Computed values

Formula & System & Functional & Remark & Frequency up to which the spectral thermal conductivity integrates to 50% of κ$_{lat}$ [THz] & Phonon MFP Λ at κ$_{cum}$/κ$_L$ = 50% [nm] \\
\hline
3C-CSi & Zr substituting for C, neutral, Zr relaxed off the site, like an interstitial beside a vacancy, 1e20 defects/cm³, 300 K, relaxation-time approximation & HSE06 (partly with r2SCAN force constants) + T-matrix and Boltzmann transport & the same calculation in r2SCAN missed its lab check; may not be converged in the phonon mesh; from a small supercell, whose images affect the defect strongly & 1.9 & 2700 \\